{"compound": "Zn5InTe6", "space_group": "R3m", "method": "r2SCAN", "compression modulus [GPa]": 44}
{"compound": "triclinic Li2CaMgAl2N4", "space_group": "#1", "method": "r2SCAN", "ΔE_f [eV per atom]": -1.1}